crystal, case, method, remark, mean length of the bonds involved in the stretch [Å]
amorphous SiO2 surface model (OH coverage = 4.1 nm⁻²), "band of the C-C stretch of CH3 bonded to C (mixed with the N-C stretch of CH3 bonded to N; the higher in wavenumber of 2 such; one mode per cell) at the reacting site before the step (O)2Hf(NEtMe)2* + H2O → (O)2Hf(NEtMe)(OH)* + HNEtMe (earlier: Hf(NEtMe)4 binds at O-H and loses NEtMe as HNEtMe, then the grafted group loses NEtMe as HNEtMe to another O-H), slab model with a cell area of 1.5 nm²", PBEsol, "one small patch, and a learned potential made the glass", 1.516